Calculated properties

* Ti3Ni2Cu (space group P-3m1): MVS density of states within about 0.2 eV of the Fermi level 1.254 states/eV per atom
* W₂Co₃PtNi₂ (space group Pmm2), -0.75% uniaxial deformation along [001]: PBEsol density of states within about 0.2 eV of the Fermi level 0.797 states/eV per atom, energy relative to the unstrained cell 0.630 meV/atom, uniaxial stress, positive in tension -2.059 GPa
* FeGa₃ (space group P4₂/mnm), +4.5% [100]/[001] shear strain: PBEsol hole mass (harmonic mean over directions) 1.232 m_e, energy relative to the unstrained cell 8.847 meV/atom, shear stress 4.033 GPa
* MgCdZn4Se6 (space group P3m1): GLLB-SC hole mass (harmonic mean over directions) 0.441 m_e
* Ge₂SnSe₂Te₂ (space group C2/m), lattice parameters set to Ge₂PtSe₂Te₂ values: r2SCAN+rVV10 density of states within about 0.2 eV of the Fermi level 0.257 states/eV per atom
* Mo6SnPb (space group Pm-3), -0.75% biaxial strain in the (001) plane: r2SCAN volume 16.7 Å³ per atom
* Ca₂PtNi₃ (space group R3̄m): MACE-MPA-0 (machine-learned potential) formation energy -0.45 eV per atom
* SrGeS₃ (space group Pm3̄m): HSE06 density of states within about 0.2 eV of the Fermi level 0.332 states/eV per atom
* Ru₃ZnSi₂ (space group P4/mmm), pressure: 3 GPa: r2SCAN density of states within about 0.2 eV of the Fermi level 0.591 states/eV per atom
* Cu12InSn2 (space group I4/m): PET-OMAD-S (machine-learned potential) lowest optical phonon at the zone centre (negative if imaginary) 82.74 cm⁻¹
* ScInS₂ (space group P6₃/mmc): PBEsol formation energy -1.36 eV per atom
* BaLi₂GeS₄ (space group I4̄2m): PBEsol electron effective mass 0.42 electron masses
* FeGe₂F₆ (space group P1̄), -3% equibiaxial strain in (001), other strain components zero: rev-vdW-DF2 largest spin moment on one atom 3.642 μB, energy relative to the unstrained cell 7.138 meV/atom, mean in-plane stress, positive in tension -1.785 GPa
* Ca₂MnI₆ (space group P3̄1m), pressure: 0.5 GPa: rev-vdW-DF2 magnetic moment 0.56 μB per atom
* NbAg₅ (space group P4/mmm): MACE-MPA-0 (machine-learned potential) (remark: without LO-TO splitting) highest zone-center phonon 157 cm⁻¹
* BaRuSbO₆ (space group P312): HSE06 largest spin moment on one atom 2.142 μB